Task: estimate the ωB97M-V//ωB97X-D3(BJ) result for the CrO$_2$⁺ + OH dissociation channel of isolated CrO$_2$(OH)⁺ (remark: not checked against measurements; the double hybrid and the other functionals disagree; unsure, as CCSD(T) disagrees).
Answer: fragmentation energy at 0 K 3.27 eV

Task: estimate the ωB97M-V//ωB97X-D3(BJ) result for the gas-phase reaction RhI(CO)$_3$⁻ → Rh(CO)$_3$⁻ + I (remark: not checked against measurements).
Answer: fragmentation energy at 0 K 2.15 eV

Q: What does ωB97M-V//ωB97X-D3(BJ) give for the gas-phase dissociation SeMe(iPr)⁺ → SeMe⁺ + iPr (remark: not checked against measurements)?
A: The fragmentation energy at 0 K is 3.30 eV.

Task: estimate the ωB97M-V//ωB97X-D3(BJ) result for the gas-phase dissociation GaH3(SMe2)⁺ (in loosely held pieces) → GaH3 + Me2S⁺ (remark: not checked against measurements; DFT may falsely share the charge between the ion's pieces).
Answer: fragmentation energy at 0 K 0.63 eV

Task: estimate the ωB97M-V//ωB97X-D3(BJ) result for the gas-phase dissociation RhCp(OH2)⁺ → RhCp + H2O⁺ (remark: not checked against measurements).
Answer: fragmentation energy at 0 K 7.17 eV

Task: estimate the ωB97M-V//ωB97X-D3(BJ) result for the gas-phase dissociation SiCl(NH2)3⁺ → Si(NH2)3 + Cl⁺ (remark: not checked against measurements).
Answer: fragmentation energy at 0 K 9.19 eV

Q: What does ωB97M-V//ωB97X-D3(BJ) give for the gas-phase dissociation MoMe6⁺ (in loosely held pieces) → MoMe5 + CH3⁺ (remark: not checked against measurements)?
A: The fragmentation energy at 0 K is 5.29 eV.

Q: What does ωB97M-V//ωB97X-D3(BJ) give for the gas-phase dissociation CH2Ph⁻ → C7H6⁻ (SMILES [CH]c1ccccc1) + H (parent molecule: benzyl radical) (remark: not checked against measurements)?
A: The fragmentation energy at 0 K is 4.39 eV.

Q: What does ωB97M-V//ωB97X-D3(BJ) give for the gas-phase dissociation Zr(OtBu)2⁺ → Zr(OtBu) + OtBu⁺ (rearranged) (remark: not checked against measurements)?
A: The fragmentation energy at 0 K is 5.30 eV.

Task: estimate the ωB97M-V//ωB97X-D3(BJ) result for the gas-phase dissociation SO(OH)2⁻ (in loosely held pieces) → SO(OH) + OH⁻ (parent molecule: sulfurous acid) (remark: not checked against measurements).
Answer: fragmentation energy at 0 K 3.30 eV

Task: estimate the ωB97M-V//ωB97X-D3(BJ) result for the gas-phase dissociation AlCl2(OMe)⁺ → AlCl2⁺ + OCH3 (remark: not checked against measurements).
Answer: fragmentation energy at 0 K 2.30 eV

Task: estimate the ωB97M-V//ωB97X-D3(BJ) result for the gas-phase dissociation InMe⁺ → In⁺ + CH3 (remark: not checked against measurements).
Answer: fragmentation energy at 0 K 0.58 eV

Q: What does ωB97M-V//ωB97X-D3(BJ) give for CH neutral loss (C$_2$HF⁻ → CF⁻, gas phase) (parent molecule: fluoroacetylene) (remark: not checked against measurements; the ion is at best metastable)?
A: The fragmentation energy at 0 K is 6.73 eV.

Q: What does ωB97M-V//ωB97X-D3(BJ) give for the gas-phase dissociation NiI(NH2)⁺ (rearranged) → NiI + NH2⁺ (remark: not checked against measurements; a ground state's spin is unsure)?
A: The fragmentation energy at 0 K is 4.90 eV.

Q: What does ωB97M-V//ωB97X-D3(BJ) give for the reaction YI$_3$⁺(g) → YI$_2$⁺(g) + I(g) (remark: not checked against measurements)?
A: The fragmentation energy at 0 K is 1.26 eV.

Q: What does ωB97M-V//ωB97X-D3(BJ) give for the gas-phase dissociation NbOBr3⁻ → NbOBr2⁻ + Br (remark: not checked against measurements)?
A: The fragmentation energy at 0 K is 3.83 eV.

Q: What does ωB97M-V//ωB97X-D3(BJ) give for the gas-phase dissociation VOCl⁻ → VO + Cl⁻ (remark: not checked against measurements)?
A: The fragmentation energy at 0 K is 2.64 eV.

Q: What does ωB97M-V//ωB97X-D3(BJ) give for the gas-phase dissociation RuCp(SiH3)(CO)2⁺ → RuCp(CO)2⁺ + SiH3 (remark: not checked against measurements)?
A: The fragmentation energy at 0 K is 2.15 eV.

Q: What does ωB97M-V//ωB97X-D3(BJ) give for the gas-phase dissociation GeCl2(OMe2)⁺ → GeCl(OMe2) + Cl⁺ (remark: not checked against measurements)?
A: The fragmentation energy at 0 K is 8.45 eV.

Q: What does ωB97M-V//ωB97X-D3(BJ) give for the gas-phase dissociation Mg(NMe2)(OH)⁺ → Mg(OH) + NMe2⁺ (remark: not checked against measurements; a structure keeps a stray imaginary mode; a ground state's spin is unsure; the ion is taken intact, though it has a lower isomer)?
A: The fragmentation energy at 0 K is 4.38 eV.

Task: estimate the ωB97M-V//ωB97X-D3(BJ) result for the Ga + H⁻ dissociation channel of gas-phase GaH⁻ (remark: not checked against measurements; more diffuse functions might bind the anion more).
Answer: fragmentation energy at 0 K 2.08 eV

Q: What does ωB97M-V//ωB97X-D3(BJ) give for OH neutral loss (TaCl$_4$(OH)⁻ → TaCl$_4$⁻, gas phase) (remark: not checked against measurements; a ground state's spin is unsure)?
A: The fragmentation energy at 0 K is 4.81 eV.

Q: What does ωB97M-V//ωB97X-D3(BJ) give for the gas-phase dissociation GaMe2(SiCl3)⁺ → GaMe(SiCl3)⁺ + CH3 (remark: not checked against measurements)?
A: The fragmentation energy at 0 K is 1.09 eV.

Task: estimate the ωB97M-V//ωB97X-D3(BJ) result for gas-phase fragmentation of the VO⁻ anion to V⁻ and atomic O (remark: not checked against measurements; unsure, as CCSD(T) disagrees).
Answer: fragmentation energy at 0 K 6.74 eV

Task: estimate the ωB97M-V//ωB97X-D3(BJ) result for the gas-phase dissociation EtSH⁺ → CH3CHSH⁺ + H (parent molecule: ethanethiol) (remark: not checked against measurements).
Answer: fragmentation energy at 0 K 1.63 eV

Q: What does ωB97M-V//ωB97X-D3(BJ) give for the gas-phase dissociation NHEt⁻ → C2H5 + NH⁻ (parent molecule: ethylaminyl radical) (remark: not checked against measurements)?
A: The fragmentation energy at 0 K is 3.58 eV.

Task: estimate the ωB97M-V//ωB97X-D3(BJ) result for the gas-phase dissociation RhOI⁺ → RhO⁺ + I (remark: not checked against measurements; a ground state's spin is unsure).
Answer: fragmentation energy at 0 K 1.57 eV

Q: What does ωB97M-V//ωB97X-D3(BJ) give for the gas-phase reaction TaO(OH)⁻ → Ta(OH)⁻ + O (remark: not checked against measurements)?
A: The fragmentation energy at 0 K is 8.75 eV.

Task: estimate the ωB97M-V//ωB97X-D3(BJ) result for the PtCl3⁻ + Cl dissociation channel of isolated PtCl4⁻ (remark: not checked against measurements).
Answer: fragmentation energy at 0 K 2.74 eV

Task: estimate the ωB97M-V//ωB97X-D3(BJ) result for gas-phase fragmentation of the IrF$_3$(OH)⁻ anion to F⁻ and neutral IrF$_2$(OH) (remark: not checked against measurements).
Answer: fragmentation energy at 0 K 4.27 eV

Task: estimate the ωB97M-V//ωB97X-D3(BJ) result for the gas-phase dissociation GaMe2(OPh)⁺ → GaMe2⁺ + OPh (remark: not checked against measurements).
Answer: fragmentation energy at 0 K 1.86 eV

Task: estimate the ωB97M-V//ωB97X-D3(BJ) result for TiH$_4$⁺(g) dissociating from its rearranged geometry to TiH$_3$(g) and H⁺(g) (remark: not checked against measurements; unsure, as CCSD(T) disagrees; spin-contaminated).
Answer: fragmentation energy at 0 K 8.43 eV